Formula & Symmetry & System & Theory & Remark & Result \\
\hline
delafossite CuInO2 & R-3m & Gd substituting for In, 1 in 7 & DFT-PBEsol & - & total magnetization of the cell 7 μB; highest spin magnetic moment among all atomic sites 6.834 μB \\
ZrTi$_2$SnS$_8$ & P3m1, #156 & neutral antisite tin on the sulfur sublattice (SnS) (site 1 of 8), cell size N$_{atoms}$ = 36 & GAM & - & total magnetization of the cell 3.967 μB; highest spin magnetic moment among all atomic sites 0.662 μB \\
ordered Sn$_{0.5}$Ge$_{0.5}$O$_2$ & C2/m, #12 & neutral germanium monovacancy (VGe), cell size N$_{atoms}$ = 36 & DFT-r2SCAN & - & total magnetization of the cell 4 μB; highest spin magnetic moment among all atomic sites 0.778 μB \\
Na$_2$GeSe$_3$ & P2$_1$/c, #14 & substitutional phosphorus impurity at the selenium site (PSe) (site 2 of 3), 1 out of 12 & r²SCAN+D3(BJ) & - & total magnetization of the cell 1 μB; highest spin magnetic moment among all atomic sites 0.419 μB \\
La$_2$YLuO$_6$ & P2$_1$/c, #14 & substitutional magnesium impurity at the lutetium site (MgLu), 1 out of 4 & DFT-r2SCAN & - & total magnetization of the cell 0.958 μB; highest spin magnetic moment among all atomic sites 0.076 μB \\
Ti$_3$SiO$_8$ & Cm, #8 & neutral oxygen monovacancy (VO) (site 3 of 8), cell size N$_{atoms}$ = 36 & DFT-r2SCAN & - & total magnetization of the cell 2 μB; highest spin magnetic moment among all atomic sites 0.570 μB \\
NiTeO2 & P1 & neutral Ni vacancy (site 4 of 4), 32-atom cell & DFT-PBEsol & doubtful: the moment doesn't fit the electron count, so bands are partly filled on this k-mesh & total magnetization of the cell 1.723 μB; highest spin magnetic moment among all atomic sites 1.125 μB \\
Ca$_6$VO$_8$ & I4/mmm, #139 & neutral calcium interstitial (Ca$_\text{i}$), cell size N$_{atoms}$ = 30 & optB88-vdW+SOC & - & total magnetization of the cell 3.998 μB; highest spin magnetic moment among all atomic sites 1.841 μB; highest atom-resolved orbital moment m$_L$ in absolute value 0.127 μB \\
ZnMoO$_4$ & P2/c, #13 & substitutional rhodium impurity at the zinc site (RhZn), 1 out of 4 & AM05 & doubtful: the moment doesn't fit the electron count, so bands are partly filled on this k-mesh & total magnetization of the cell 0.717 μB; highest spin magnetic moment among all atomic sites 0.240 μB \\
Sc5AlN6 & Pmmm & neutral Sc vacancy (site 3 of 3), 48-atom cell & TASK & doubtful: the moment doesn't fit the electron count, so bands are partly filled on this k-mesh & total magnetization of the cell 1.224 μB; highest spin magnetic moment among all atomic sites 0.184 μB \\
CoI3 & C2/m & Te substituting for I (site 1 of 2), 1 in 24 & PBEsol+SOC & - & total magnetization of the cell 0.946 μB; highest spin magnetic moment among all atomic sites 0.214 μB; highest atom-resolved orbital moment m$_L$ in absolute value 0.062 μB \\
CoPt$_7$ & Fm$\bar{3}$m, #225 & substitutional copper impurity at the cobalt site (CuCo), 1 out of 4 & DFT-HSE06 & doubtful & total magnetization of the cell 18.96 μB \\
calciotantite (CaTa$_4$O$_{11}$) & - & substitutional phosphorus impurity at the oxygen site (PO) (site 3 of 3), 1 out of 22 & DFT-PBEsol & - & total magnetization of the cell 1 μB; highest spin magnetic moment among all atomic sites 0.487 μB \\
Hf$_3$PtSe$_8$ & C2/m, #12 & neutral selenium monovacancy (VSe) (site 3 of 4), cell size N$_{atoms}$ = 36 & DFT-r2SCAN & doubtful & total magnetization of the cell 0.222 μB; highest spin magnetic moment among all atomic sites 0.085 μB \\
orthorhombic SrHfO$_3$ & Pnma, #62 & substitutional indium impurity at the hafnium site (InHf), 1 out of 8 & DFT (LDA) & doubtful: the moment doesn't fit the electron count, so bands are partly filled on this k-mesh & total magnetization of the cell 0.894 μB; highest spin magnetic moment among all atomic sites 0.091 μB \\
SnTiO$_3$ & Pm, #6 & substitutional bismuth impurity at the tin site (BiSn), 1 out of 6 & mBJ & - & total magnetization of the cell 1 μB; highest spin magnetic moment among all atomic sites 0.268 μB \\